Computed values

formula; space group; system; theory; result
Ga3NiCo2; P4/mmm; -1% (001) biaxial strain; r²SCAN; "density of states within about 0.2 eV of the Fermi level 0.407 states/eV per atom; energy relative to the unstrained cell 0.444 meV/atom; mean in-plane stress, positive in tension -0.980 GPa"
Re2NbSe2Te4; P3m1; -; rVV10; "density of states within about 0.2 eV of the Fermi level 0.835 states/eV per atom; spin polarisation near the Fermi level 22.88 %; largest spin moment on one atom 0.579 μB"
SnCu3Pt4; I4/mmm; -; r2SCAN+rVV10; density of states within about 0.2 eV of the Fermi level 0.319 states/eV per atom
PbZr3O; Cmcm; -; r²SCAN; density of states within about 0.2 eV of the Fermi level 0.687 states/eV per atom
Sc4P3S; Cmmm; -; r2SCAN+D3(BJ)-ATM; density of states within about 0.2 eV of the Fermi level 0.208 states/eV per atom
Cr2Ti2HfN5; R3m; -3.6% (10-10) biaxial strain; TASK; "density of states within about 0.2 eV of the Fermi level 0.277 states/eV per atom; spin polarisation near the Fermi level -1.23 %; largest spin moment on one atom 2.840 μB"
Nb3TaC2N2; P3m1; -; HSE06; density of states within about 0.2 eV of the Fermi level 0.391 states/eV per atom
V5W2Cr; I4/mmm; at 12 GPa; r²SCAN; density of states within about 0.2 eV of the Fermi level 1.027 states/eV per atom
AgMn2Hf3; P4/mmm; at 15 GPa; r²SCAN; density of states within about 0.2 eV of the Fermi level 0.570 states/eV per atom
CoMn3; I4/mmm; -; optB88-vdW; density of states within about 0.2 eV of the Fermi level 1.421 states/eV per atom
RuMoNb2; P4/mmm; keeping the Nb2MoCo lattice; PBEsol+SOC; density of states within about 0.2 eV of the Fermi level 0.494 states/eV per atom
Pd4CuIn; F-43m; on the lattice of Ni4CuIn; r²SCAN; density of states within about 0.2 eV of the Fermi level 0.370 states/eV per atom
In5AuSc; P4/mmm; -3% [001] uniaxial strain, lateral dimensions fixed; HSE06; density of states within about 0.2 eV of the Fermi level 0.326 states/eV per atom
RuCrMo2N4; P-3m1; -; HSE06; density of states within about 0.2 eV of the Fermi level 0.481 states/eV per atom
In2AuAg2Co; P-4m2; -; HSE06; density of states within about 0.2 eV of the Fermi level 0.281 states/eV per atom
Ti6CrSb2; Amm2; -1% uniaxial strain along [001]; PBEsol; "density of states within about 0.2 eV of the Fermi level 1.054 states/eV per atom; energy relative to the unstrained cell 0.134 meV/atom; uniaxial stress, positive in tension -0.707 GPa"
Co5Ag3; P3m1; spins ferromagnetic; r²SCAN; "density of states within about 0.2 eV of the Fermi level 0.666 states/eV per atom; spin polarisation near the Fermi level -61.17 %; largest spin moment on one atom 1.989 μB"
SrCaAsN; Cmcm; on the lattice of SrCaAuN; PBEsol; density of states within about 0.2 eV of the Fermi level 0.416 states/eV per atom
Cr2Y2C3; C2/m; (001)-plane biaxial strain: +2%, cell clamped out of plane; r²SCAN; "density of states within about 0.2 eV of the Fermi level 0.652 states/eV per atom; energy relative to the unstrained cell 12.05 meV/atom; mean in-plane stress, positive in tension 6.830 GPa"
La4O3; I4/mmm; +0.5% (001) biaxial strain; r²SCAN; "density of states within about 0.2 eV of the Fermi level 0.671 states/eV per atom; energy relative to the unstrained cell 0.611 meV/atom; mean in-plane stress, positive in tension 0.991 GPa"
GdRhGa; C2/m; -; r²SCAN; "density of states within about 0.2 eV of the Fermi level 0.474 states/eV per atom; spin polarisation near the Fermi level -5.41 %; largest spin moment on one atom 6.823 μB"
PdZr3Hf3Sb2; P-62m; +3% (0001) biaxial strain; HSE06; density of states within about 0.2 eV of the Fermi level 0.355 states/eV per atom
B8 beryllium telluride; -; at 10 GPa; SCAN; density of states within about 0.2 eV of the Fermi level 0.148 states/eV per atom
1T-NbSe2; P-3m1; +2.4% uniaxial strain along [11-20]; LDA; "density of states within about 0.2 eV of the Fermi level 0.564 states/eV per atom; mean Fermi velocity 4.893 10⁵ m/s; energy relative to the unstrained cell 4.909 meV/atom; uniaxial stress, positive in tension 3.109 GPa"